Simulation summary

| formula | symmetry | system | measured | functional | remark | specific surface energy [J m⁻²] |
|---|---|---|---|---|---|---|
| Ni4ScSb3O12 | P1 | (010)-oriented surface | - | r2SCAN+U+rVV10 | may be polar | 1.2 |
| TiPd2Cu | Pmmn | (012) surface | - | r2SCAN | - | 2.0 |
| LaSc7In8Se16 | C2/m | (001) surface | - | r2SCAN | - | 0.1 |
| BaIBr | Pnma | (100)-oriented surface | - | r2SCAN+rVV10 | - | 0.4 |
| Sn16Sb(BF4)7F28 | Cm | (010)-oriented surface | - | r2SCAN+rVV10 | perhaps lowered by a distortion | 0.4 |
| 3C-Ag | - | (331)-oriented surface | Ag (Fm-3m): mean surface energy 1.12 J/m² (at the melting point) | r2SCAN+rVV10 | - | 1.3 |
| C4S6 | P21/c | (100) surface | - | r2SCAN+rVV10 | - | 0.1 |
| MgSnO3 | R3c | (10-14) surface | - | r2SCAN | may be polar | 2.0 |
| KNaGdNbO5 | P4/nmm | (112)-oriented surface | - | r2SCAN | - | 0.7 |
| Mg8Hg3CdSe12 | P1 | (-132)-oriented surface | - | r2SCAN | - | 0.4 |
| dolomite-type SrSn(BO3)2 | R-3 | (01-12)-oriented surface | - | r2SCAN | - | 0.9 |
| Sc3GaO | Pm-3m | (221)-oriented surface | - | r2SCAN | perhaps lowered by a distortion | 1.4 |